a collision-limit estimate on r²SCAN-D4//PBE0-D3(BJ) gives the gas-phase reaction Mo(iBu)F5 → MoF5 + iBu (remark: not checked against measurements) an upper bound on log10(k∞/s⁻¹) at 200 °C of 7.3, an upper bound on log10(k∞/s⁻¹) at 300 °C of 9.7 and an upper bound on log10(k∞/s⁻¹) at 400 °C of 11.4. a collision-limit estimate on CCSD(T)//PBE0-D3(BJ) gives the gas-phase reaction SiI4 → SiI3 + I (remark: not checked against measurements) an upper bound on log10(k∞/s⁻¹) at 200 °C of -12.0, an upper bound on log10(k∞/s⁻¹) at 300 °C of -6.8 and an upper bound on log10(k∞/s⁻¹) at 400 °C of -3.1. a collision-limit estimate on ωB97M-V//PBE0-D3(BJ) gives the gas-phase reaction ReO3(OtBu) → ReO3 + OtBu (remark: not checked against measurements) an upper bound on log10(k∞/s⁻¹) at 200 °C of -25.5, an upper bound on log10(k∞/s⁻¹) at 300 °C of -17.7 and an upper bound on log10(k∞/s⁻¹) at 400 °C of -12.1. a collision-limit estimate on PBE0-D3(BJ) gives the gas-phase reaction Zr(OMe)4(OH2) → Zr(OMe)4 + H2O (remark: not checked against measurements; at the collision or kT/h limit) an upper bound on log10(k∞/s⁻¹) at 300 °C of 13.1 and an upper bound on log10(k∞/s⁻¹) at 400 °C of 13.1. a collision-limit estimate on ωB97M(2)//PBE0-D3(BJ) gives the gas-phase reaction Si(SiMe3)(OMe)3 → Si(OMe)3 + SiMe3 (remark: not checked against measurements) an upper bound on log10(k∞/s⁻¹) at 200 °C of -18.7, an upper bound on log10(k∞/s⁻¹) at 300 °C of -12.1 and an upper bound on log10(k∞/s⁻¹) at 400 °C of -7.4. a collision-limit estimate on ωB97M-V//PBE0-D3(BJ) gives the gas-phase reaction CoCl2(NHMe2) → CoCl2 + HNMe2 (remark: not checked against measurements) an upper bound on log10(k∞/s⁻¹) at 200 °C of 4.0, an upper bound on log10(k∞/s⁻¹) at 300 °C of 6.3 and an upper bound on log10(k∞/s⁻¹) at 400 °C of 8.0. a collision-limit estimate on ωB97M(2)//PBE0-D3(BJ) gives the gas-phase reaction BMe2(SMe) → BMe2 + SMe (remark: not checked against measurements) an upper bound on log10(k∞/s⁻¹) at 200 °C of -30.4, an upper bound on log10(k∞/s⁻¹) at 300 °C of -21.8 and an upper bound on log10(k∞/s⁻¹) at 400 °C of -15.7. a collision-limit estimate on ωB97M(2)//PBE0-D3(BJ) predicts that the gas-phase reaction Ge(NEt2)2 → Ge(NEt2) + NEt2 (remark: not checked against measurements) has an upper bound on log10(k∞/s⁻¹) at 200 °C of -11.1, an upper bound on log10(k∞/s⁻¹) at 300 °C of -5.6 and an upper bound on log10(k∞/s⁻¹) at 400 °C of -1.8. a collision-limit estimate on PBE0-D3(BJ) gives the gas-phase reaction NbF5(PH3) → NbF5 + PH3 (remark: not checked against measurements) an upper bound on log10(k∞/s⁻¹) at 200 °C of 12.0 and an upper bound on log10(k∞/s⁻¹) at 300 °C of 12.9. a collision-limit estimate on ωB97M-V//PBE0-D3(BJ) gives the gas-phase reaction SiMe3(OPh) → SiMe3 + OPh (remark: not checked against measurements) an upper bound on log10(k∞/s⁻¹) at 200 °C of -27.9, an upper bound on log10(k∞/s⁻¹) at 300 °C of -19.6 and an upper bound on log10(k∞/s⁻¹) at 400 °C of -13.8. a collision-limit estimate on PBE0-D3(BJ) gives the gas-phase reaction Ru(C4H6)(CO)3 → Ru(CO)3 + butadiene (C4H6: butadiene) (remark: not checked against measurements) an upper bound on log10(k∞/s⁻¹) at 200 °C of -9.5, an upper bound on log10(k∞/s⁻¹) at 300 °C of -4.2 and an upper bound on log10(k∞/s⁻¹) at 400 °C of -0.6. a collision-limit estimate on PBE0-D3(BJ) gives the gas-phase reaction Sr(iPrCp)2 → Sr(iPrCp) + iPrCp (remark: not checked against measurements) an upper bound on log10(k∞/s⁻¹) at 200 °C of -18.9, an upper bound on log10(k∞/s⁻¹) at 300 °C of -11.9 and an upper bound on log10(k∞/s⁻¹) at 400 °C of -7.0. a collision-limit estimate on ωB97M(2)//PBE0-D3(BJ) predicts that the gas-phase reaction [BH2(NEt2)]2 → 2 BH2(NEt2) (remark: not checked against measurements) has an upper bound on log10(k∞/s⁻¹) at 200 °C of 11.7. a collision-limit estimate on PBE0-D3(BJ) gives the gas-phase reaction S(OiPr)2 → S(OiPr) + OiPr (remark: not checked against measurements) an upper bound on log10(k∞/s⁻¹) at 200 °C of -7.9, an upper bound on log10(k∞/s⁻¹) at 300 °C of -2.9 and an upper bound on log10(k∞/s⁻¹) at 400 °C of 0.6. a collision-limit estimate on ωB97M(2)//PBE0-D3(BJ) predicts that the gas-phase reaction [AlH2(OiPr)]2 → 2 AlH2(OiPr) (remark: not checked against measurements) has an upper bound on log10(k∞/s⁻¹) at 200 °C of -6.7, an upper bound on log10(k∞/s⁻¹) at 300 °C of -2.0 and an upper bound on log10(k∞/s⁻¹) at 400 °C of 1.4. a collision-limit estimate on r²SCAN-D4//PBE0-D3(BJ) gives the gas-phase reaction [Zn(NMe2)2]2 → 2 Zn(NMe2)2 (remark: not checked against measurements) an upper bound on log10(k∞/s⁻¹) at 200 °C of 2.4, an upper bound on log10(k∞/s⁻¹) at 300 °C of 5.3 and an upper bound on log10(k∞/s⁻¹) at 400 °C of 7.2. a collision-limit estimate on PBE0-D3(BJ) gives the gas-phase reaction Hf(NMe2)3(Me-amd) → Hf(NMe2)3 + Me-amd (Me-amd: N,N'-dimethylacetamidinato) (remark: not checked against measurements) an upper bound on log10(k∞/s⁻¹) at 200 °C of -29.8, an upper bound on log10(k∞/s⁻¹) at 300 °C of -21.1 and an upper bound on log10(k∞/s⁻¹) at 400 °C of -15.0. a collision-limit estimate on r²SCAN-D4//PBE0-D3(BJ) predicts that the gas-phase reaction Ag(OH) → Ag + OH (remark: not checked against measurements) has an upper bound on log10(k∞/s⁻¹) at 200 °C of -10.1, an upper bound on log10(k∞/s⁻¹) at 300 °C of -5.7 and an upper bound on log10(k∞/s⁻¹) at 400 °C of -2.5. a collision-limit estimate on CCSD(T)//PBE0-D3(BJ) predicts that the gas-phase reaction CuCl(vtms) → CuCl + SiMe3(vinyl) (vtms: vinyltrimethylsilane) (remark: not checked against measurements) has an upper bound on log10(k∞/s⁻¹) at 200 °C of -3.9, an upper bound on log10(k∞/s⁻¹) at 300 °C of -0.1 and an upper bound on log10(k∞/s⁻¹) at 400 °C of 2.6. a collision-limit estimate on CCSD(T)//PBE0-D3(BJ) gives the gas-phase reaction [Sc(OMe)3]2 → 2 Sc(OMe)3 (remark: not checked against measurements) an upper bound on log10(k∞/s⁻¹) at 200 °C of -10.2, an upper bound on log10(k∞/s⁻¹) at 300 °C of -4.8 and an upper bound on log10(k∞/s⁻¹) at 400 °C of -1.0. a collision-limit estimate on ωB97M-V//PBE0-D3(BJ) predicts that the gas-phase reaction Ni(acnac)2 → Ni(acnac) + acnac (acnac: 4-methylamino-3-penten-2-onato) (remark: not checked against measurements; a ground state's spin is unsure) has an upper bound on log10(k∞/s⁻¹) at 200 °C of -19.1, an upper bound on log10(k∞/s⁻¹) at 300 °C of -12.2 and an upper bound on log10(k∞/s⁻¹) at 400 °C of -7.3. a collision-limit estimate on PBE0-D3(BJ) predicts that the gas-phase reaction GeH2(py) → GeH2 + pyridine (py: pyridine) (remark: not checked against measurements) has an upper bound on log10(k∞/s⁻¹) at 200 °C of 4.7, an upper bound on log10(k∞/s⁻¹) at 300 °C of 6.9 and an upper bound on log10(k∞/s⁻¹) at 400 °C of 8.4. a collision-limit estimate on CCSD(T)//PBE0-D3(BJ) predicts that the gas-phase reaction Mo(CO)5(PMe3) → Mo(CO)4(PMe3) + CO (remark: not checked against measurements) has an upper bound on log10(k∞/s⁻¹) at 200 °C of -0.4, an upper bound on log10(k∞/s⁻¹) at 300 °C of 2.8 and an upper bound on log10(k∞/s⁻¹) at 400 °C of 5.0. a collision-limit estimate on CCSD(T)//PBE0-D3(BJ) gives the gas-phase reaction TiCl(OH)3 → Ti(OH)3 + Cl (remark: not checked against measurements) an upper bound on log10(k∞/s⁻¹) at 200 °C of -27.8, an upper bound on log10(k∞/s⁻¹) at 300 °C of -20.0 and an upper bound on log10(k∞/s⁻¹) at 400 °C of -14.5.